Computed values

MgSn2 (space group Fddd, orthorhombic) was studied in r2SCAN, where its states at Fermi level with spin-orbit coupling equals 0.44 per eV per atom.

CuAl2O4 (space group Cm, monoclinic) was studied in r²SCAN+U, where its mean Bader charge (Cu) equals 1.23 e, its mean Bader charge (Al) equals 2.58 e and its mean Bader charge (O) equals -1.60 e.

LaCF (space group C2/m, monoclinic) was studied in r2SCAN, where its formation energy equals -2.2 eV per atom.

TlYBeF6 (space group P2_1/m, monoclinic) was studied in r2SCAN, where its volume equals 14 Å³ per atom.

Within r2SCAN, SrCa2Ni2 (space group C2/c, monoclinic) is found to have a site moments (Ni) of 0.29 μB.

Bi2PdO4 (space group Pbca, orthorhombic) was studied in r2SCAN, where its electrons per atom (filled shells, O 2p) equals 5.0 and its band centre from the valence band top (filled shells, O 2p) equals -3.58 eV.

CsKUS3 (space group C2/c, monoclinic) was studied in r²SCAN+rVV10, where its hole mass (at 5° from the normal to the ab plane) equals 7.8 m_e and its hole mass (at 5° from a) equals 11 m_e.

Within r2SCAN, Ag2AuF6 (space group C2/c, monoclinic) is found to have a log moment slope with log volume of 0.03.

Within r2SCAN, Y3IrPt2Zn3 (space group P-62m, hexagonal) is found to have a permittivity at 633 nm (ε1) of -8.2 and a permittivity at 633 nm (ε2) of 14.

Within HSE06, Ag6TeS2 (space group C2/c, monoclinic) is found to have a calculated least direct gap of 1.06 eV, a calculated band gap with spin-orbit coupling of 0.90 eV and a calculated least direct gap with spin-orbit coupling of 1.01 eV.

Ag2W2O7 (space group P-1, triclinic) was studied in r2SCAN, where its calculated band gap equals 1.8 eV.

Zn5Ga3 (space group I-4m2) was studied in r2SCAN, where its interband ε2 (3 eV) equals 7.9 and its interband ε2 (5 eV) equals 1.3.

Ca2Ge2Sb (space group P4/mbm, tetragonal) was studied in r²SCAN+rVV10, where its electrons per atom (filled shells, Ge 4s) equals 1.6, its band centre from the Fermi level (filled shells, Ge 4s) equals -8.34 eV, its electrons per atom (filled shells, Ge 4p) equals 3.4, its band centre from the Fermi level (filled shells, Ge 4p) equals -2.52 eV, its electrons per atom (filled shells, Sb 5s) equals 1.8 and its band centre from the Fermi level (filled shells, Sb 5s) equals -9.20 eV.

NaCrSnS4 (space group Pm, monoclinic) was studied in r2SCAN, where its mean Bader charge (Na) equals 0.88 e, its mean Bader charge (Cr) equals 1.43 e, its mean Bader charge (Sn) equals 1.71 e and its mean Bader charge (S) equals -1.00 e.

Within r2SCAN, CaNbSbO6 (space group P-31c) is found to have a gap slope with pressure of 11.2 meV/GPa, a calculated gap slope with log volume of -1.06 eV, a calculated least direct gap slope with log volume of -1.10 eV and a hydrostatic bulk modulus of 94.2 GPa.

Within r2SCAN, Sr2Al3O6F (space group P-1, triclinic) is found to have a gap slope with pressure of 62.4 meV/GPa, a calculated gap slope with log volume of -5.38 eV, a calculated least direct gap slope with log volume of -5.73 eV and a hydrostatic bulk modulus of 86.2 GPa.